Formula & Symmetry & Theory & Remark & Magnetic moment per atom [μ_B/atom] \\
\hline
KZn2I5 & C2, #5 & r2SCAN & - & 0.00 \\
TlNbO$_{3}$ (thallium niobium oxide) & P4mm, tetragonal & r2SCANh & - & 0.00 \\
KFeHgAs (potassium iron mercury arsenide) & P4/nmm, tetragonal & r2SCAN & - & 0.00 \\
perovskite RuYO$_{3}$ & - & r2SCAN & - & 0.00 \\
Cs$_{3}$Mg$_{2}$F$_{7}$ (cesium magnesium fluoride) & I4/mmm, tetragonal & HSE06 & - & 0.00 \\
Li$_{5}$NaB$_{2}$N$_{4}$ & Cmmm, orthorhombic & r2SCAN & - & 0.00 \\
ScNbN$_{2}$ (scandium niobium nitride) & R$\bar{3}$m, rhombohedral & r2SCAN & - & 0.00 \\
CrO$_{5}$S & C2/c, monoclinic & r2SCAN+rVV10 & the magnetic order is undecided & 0.29 \\
CaEuO2 & R-3m & r2SCAN & the magnetic order is undecided & 1.75 \\
EuIr2 & P63/mmc & r2SCAN & - & 2.17 \\
Ba$_{4}$NiRe$_{2}$O$_{12}$ (barium nickel rhenium oxide) & R3m, rhombohedral & r2SCAN+U & the magnetic order is undecided & 0.11 \\
Ti4C3N & Pm-3m & r2SCAN & - & 0.00 \\
LuRhS$_{3}$ (lutetium rhodium sulfide) & Pnma, orthorhombic & r2SCAN & - & 0.00 \\
Co3In2Sn & P6/mmm & r2SCAN & - & 0.00 \\
SrO$_{2}$H$_{2}$ & P6$_{3}$mc, hexagonal & r2SCAN+rVV10 & - & 0.00 \\
tetragonal Cs$_2$TaOF$_5$ & #107 & r2SCAN+rVV10 & - & 0.00 \\